First-principles data

Task: estimate the HSE06+D3(BJ) result for Sb2Se2Te (R-3m).
Answer: theoretical max. energy gap near EF 0.715 eV and theoretical energy gap between occupied and unoccupied states 0.715 eV

Q: What does GGA-PBEsol give for the (100) surface of ScPd2Cu (I4/mmm) (4.0 Å film)?
A: The surface formation energy is 1.79 J/m2.

Q: What does HSE06 give for TiNb5Mo4Co2 (I4mm, no. 107)?
A: The volume is 15.6 Å^3/atom.

Q: What does PET-MAD-S 1.6 (machine-learned potential) give for Au2Cu2Sn3Bi (P3m1, no. 156)?
A: The C44 is 27.83 GPa, the Poisson's ratio (Voigt–Reuss–Hill average) is 0.353, the longitudinal sound speed in the polycrystalline material is 3.357 km/s, the aggregate shear-wave velocity VS is 1.599 km/s and the Debye temperature from elastic constants is 192.9 K.

Q: What does HSE06 give for Ca2AlGeAs (P21/m, no. 11)?
A: The minimum atomic pair distance r_min is 2.522 Å.

Task: estimate the HSE06 result for a neutral Bi monovacancy in PbBi2S4 (R-3m, no. 166) (28-atom supercell) (remark: doubtful: a missing or small moment may come from starting with too little spin, or none).
Answer: theoretical energy gap between occupied and unoccupied states 0.000 eV

Task: estimate the GGA-PBEsol result for a neutral Y monovacancy (next to 2 Sn and 4 Te) in Y5SnTe4 (I4/m, no. 87) (30 atoms per supercell, pure elements as reference).
Answer: formation enthalpy 1.92 eV

Q: What does r²SCAN give for La substituting for Sr in Sr2Pd6BSi (R-3m) (1 in 8)?
A: The density of states within about 0.4 eV of the Fermi energy is 0.396 states/eV per atom.

Q: What does r²SCAN give for a neutral Sc antisite on the Ga site in ScGaAlN3 (P63mc, no. 186) (36-atom supercell)?
A: The theoretical max. energy gap near EF is 3.458 eV and the theoretical energy gap between occupied and unoccupied states is 3.458 eV.

Q: What does r²SCAN give for Sr2BiSbV2O10 (P1, no. 1)?
A: The hole conductivity effective mass (directional harmonic mean) is 1.781 m_0 and the mixing enthalpy with respect to P-1 SrBiVO5 and P-1 SrSbVO5 is -3.238 meV per atom.

Task: estimate the r²SCAN result for ZnHgGe2P3As (P1, no. 1).
Answer: Voigt–Reuss–Hill shear modulus 44.47 GPa, polycrystalline Young's modulus (Hill) 111.7 GPa, frequency of the highest optical mode at Γ in the computed cell 384.2 cm⁻¹, mixing enthalpy with respect to C2 Hg2Ge2P3As and C2 Zn2Ge2P3As 9.061 meV per atom, Poisson's ratio (Voigt–Reuss–Hill average) 0.256 and longitudinal sound speed in the polycrystalline material 4.961 km/s

Task: estimate the r²SCAN result for a Si-for-In substitution (site 2 of 2) in In2Al3BAs6 (Cm, no. 8) (on 1 of 6 sublattice sites).
Answer: substitutional energy 1.04 eV

Q: What does r²SCAN give for Eu2Rh2Al8Si3Ge (I4mm) (remark: doubtful: it includes the strain energy of another functional's geometry)?
A: The formation energy is -0.65 eV atom⁻¹.

Q: What does LDA give for a neutral N monovacancy (3-fold site) in SrMg2WN4 (Pmn21, no. 31) (32-atom supercell)?
A: The total magnetization of the cell is 0.996 μB and the highest spin moment of any atom is 0.412 μB.

Task: estimate the MACE-MPA-0+D3(BJ) (machine-learned potential) result for a neutral C monovacancy (site 2 of 4) in Ta6NbVC4 (P3m1, no. 156) (48 atoms per supercell, pure elements as reference).
Answer: formation enthalpy 2.76 eV

Q: What does BLYP give for NbTa4Mo (P-1, no. 2)?
A: The density of states within about 0.4 eV of the Fermi energy is 1.077 states/eV per atom.

Q: What does EAM (force field) give for Ta8Pd (I4/mmm, no. 139)?
A: The bulk modulus is 183 GPa.

Task: estimate the SCAN+rVV10 result for Sc2N(001) surface (I41/amd, no. 141) (9.5-Å-thick slab).
Answer: theoretical bandgap energy 0.00 eV

Task: estimate the r²SCAN result for ZrRuPdGa(100) surface (I-4m2, no. 119) (4.2-Å-thick slab).
Answer: density of states within about 0.2 eV of the Fermi energy 0.622 states/eV per atom

Task: estimate the vdW-DF result for RbAg3Se2 (P-3m1, no. 164) (remark: doubtful: it relaxed to a cell whose proportions differ from the given one's by over 8%).
Answer: C33 17.05 GPa, C44 14.79 GPa, Poisson's ratio (Voigt–Reuss–Hill average) 0.269, longitudinal sound speed in the polycrystalline material 2.422 km/s, aggregate shear-wave velocity VS 1.362 km/s and Debye temperature from elastic constants 142.5 K

Q: What does r²SCAN give for a P-for-Se substitution (site 2 of 2) in Y8CuSe7 (I4/mmm, no. 139) (on 1 of 14 sublattice sites)?
A: The density of states within about 0.4 eV of the Fermi energy is 0.418 states/eV per atom.

Q: What does Hartree-Fock give for a Sr-for-Ba substitution (site 3 of 3) in Ba4Nb2O9 (P63/m, no. 176) (on 1 of 8 sublattice sites)?
A: The theoretical max. energy gap near EF is 13.13 eV and the theoretical energy gap between occupied and unoccupied states is 13.13 eV.

Q: What does r2SCAN+D4 give for a F-for-O substitution (site 1 of 3) in NaH3N2C2O3 (P21/m, no. 11) (on 1 of 12 sublattice sites)?
A: The substitutional energy is -0.15 eV.

Q: What does r2SCAN+D3(BJ) give for Ta5NbAs3P3 (P3m1, no. 156)?
A: The density of states within about 0.4 eV of the Fermi energy is 0.182 states/eV per atom.

Q: What does HSE06 give for Ru2RhCo3 (P3m1, no. 156) (remark: doubtful: it includes the strain energy of another functional's geometry)?
A: The formation energy is 0.01 eV atom⁻¹.

Q: What does PBEsol+DMFT give for Co2PdAl3 (P4/mmm)?
A: The largest lasting magnetic moment of any d shell in the paramagnetic regime is 0.123 μB, the max. d-shell μ_inst is 1.322 μB and the effective mass enhancement is 1.226.

Q: What does LDA give for Po2Bi2S (R-3m, no. 166)?
A: The volume is 31.5 Å^3/atom.

Task: estimate the LDA result for Ca2IrZn6 (P-3m1, no. 164) (remark: doubtful: it includes the strain energy of another functional's geometry).
Answer: formation energy -0.26 eV atom⁻¹

Q: What does r²SCAN give for a neutral Mg monovacancy (next to 4 S) in MgZn2S2Se (P3m1, no. 156) (48-atom supercell) (remark: doubtful: the moment doesn't fit the electron count, so bands are partly filled on this k-mesh)?
A: The total magnetization of the cell is 1.566 μB and the highest spin moment of any atom is 0.284 μB.

Task: estimate the PET-OMat-S (machine-learned potential) result for a neutral As monovacancy in Cs3As (P63cm, no. 185) (24-atom supercell, Cs-rich conditions).
Answer: formation enthalpy 0.80 eV

Q: What does r²SCAN give for a Nb-for-Cr substitution in Ba2ZrCrO6 (Fm-3m, no. 225) (on 1 of 4 sublattice sites)?
A: The unit-cell parameter a is 8.168 Å, the ⟨d⟩ from the doped site to its 6 NNs is 1.979 Å and the relative change in mean atomic volume is 2.445 %.

Q: What does GGA-PBEsol give for MgZrPdAg(110) surface (F-43m, no. 216) (4.6-Å-thick slab)?
A: The density of states within about 0.2 eV of the Fermi energy is 0.997 states/eV per atom.